Simulation summary

crystal; space group; case; method; remark; Fermi-contact hyperfine coupling a for silicon-29 [MHz]; anisotropic part b of the silicon-29 hyperfine interaction (where A∥ = a + 2b) [MHz]
alpha-quartz SiO2; P3221; Mg on Si's site, charge -1, spin 1/2, about C1 symmetry, nucleus: Si with 4 O at 1.57 to 1.64 Å, 3.99 Å from the atom with the most spin; r²SCAN on HSE06 geometries; "HSE06, which gave the structure, may spread the hole too far; the isotropic part lacks core polarization"; 11.7; -0.92